{"formula": "H-phase Ti2CS", "xc": "revTPSS", "electronic density of states near the Fermi level (within about 0.2 eV) [states/eV per atom]": 0.255}
{"formula": "LaYTi2S6", "sg": "Fm-3m, #225", "xc": "RPBE", "electronic density of states near the Fermi level (within about 0.2 eV) [states/eV per atom]": 0.493}
{"formula": "In4PBi3", "sg": "Amm2, #38", "case": "[010] axis strained uniaxially by -0.5%", "xc": "DFT-LDA", "electronic density of states near the Fermi level (within about 0.2 eV) [states/eV per atom]": 0.433, "E_strained − E_unstrained [meV per atom]": 0.015, "uniaxial tensile stress (negative in compression) [GPa]": -0.078}
{"formula": "Zn2Si2S3Te3", "sg": "C2/m", "case": "+4.5% shear strain between [001] and [010]", "xc": "DFT (PBEsol)", "electronic density of states near the Fermi level (within about 0.2 eV) [states/eV per atom]": 0.277, "E_strained − E_unstrained [meV per atom]": 3.035, "shear stress σs [GPa]": 0.968}